DFT results

At the GGA-PBE level, LiO4I (I41/a) shows an electron band mass of 0.65 m₀.
At the GGA-PBEsol level, an atomically thin sheet of SnTiS4 (biaxial in-plane strain ε = +1.2%) shows a conduction band minimum below the vacuum level of 6.34 eV.
At the GGA-PBE level, θ-TaN (P-6m2, no. 187) shows a D(EF) of 0.032 states/eV per atom.
According to LDA, PtPdSi2 (P21/m) has an E_form of -0.69 eV/atom.
At the GGA-PBEsol level, InPdAu (P6_3/mmc, no. 194) shows a density ρ of 13.43 g/cm^3, a mean nearest-neighbour (NN) spacing of 2.711 angstrom, an a-axis lattice constant of 4.614 angstrom, a c-axis lattice parameter of 5.611 angstrom and an average of the 11 shortest interatomic distances from the Pd site of 2.879 angstrom.
At the GGA-PBE level, PdAuSn8 (C222) (remark: without LO-TO splitting) shows a highest optical phonon frequency at Γ of 142 cm-1.
According to rev-vdW-DF2, MoZrSe4 (P-6m2) (+2% biaxial strain in the (0001) plane) has an a-axis lattice constant of 3.560 angstrom, a c-axis lattice parameter of 12.79 angstrom, a density ρ of 5.952 g/cm^3, a mean nearest-neighbour (NN) spacing of 2.643 angstrom, a shortest Se–neighbor distance in the first coordination shell of 2.602 angstrom and a distance from selenium to the furthest atom in its first coordination sphere of 2.684 angstrom.
At the PBE+D3(BJ) level, AlB3N4 (Imm2, no. 44) (at 1.5 GPa) (remark: doubtful) shows a reciprocal of the direction-averaged inverse hole effective mass of 1.145 m₀.